DFT results

According to rev-vdW-DF2, trigonal Cr3TeSe8 in P-3m1 (remark: doubtful: the cell and its end members may not have kept one structure) has an energy of mixing from TeSe2 and CrSe2 in the P-3m1 structure of 29.84 meV/atom.